First-principles data

Measurements on SiC (cubic, F-43m) find a smallest direct gap of 6.0 eV (300 K). We ran HSE06 on 2H-SiC (P6$_{3}$mc) and found that its calculated E$_{g}$ (direct) is 5.052 eV. When ScPb$_{2}$TaO$_{6}$ (Pmm2) (+2% biaxial strain in the (001) plane) is calculated with PBEsol, the longest Pb bond length in the first coordination shell is 2.679 Å and the (001) out-of-plane strain is -1.606 %. When WMo$_{2}$VTe$_{8}$ (Pm) is calculated with PBE+D3(BJ), the cell volume per atom is 23.9 Å³ per atom. Experimentally, PtAs2 (Pa-3) has a band gap of 0.5 eV. When sperrylite (PtAs$_{2}$) is calculated with HSE06, the calculated energy band gap is 0.69 eV. We ran HSE06@PBE on CaSeO$_{4}$ (P6$_{2}$22) and found that its calculated E$_{g}$ (direct) is 5.917 eV. When ScAlO$_{3}$ (R32) (R32 order with 88% unlike pairs) is calculated with PBE, the hole eff. mass (directional harmonic avg.) is 1.268 mₑ. We ran SevenNet-l3i5 (machine-learned potential) on Sc4InN5 (C2/m) and found that its incompressibility is 190 GPa. We ran PET-OMAD-S (machine-learned potential) on LuLa$_{4}$Sc$_{3}$Si$_{4}$ (C2/m) (+1% uniaxial strain along [001], other dimensions held) and found that its strain energy E$_{s}$ is 0.765 meV/atom and its uniaxial stress (tension positive) is 0.963 GPa.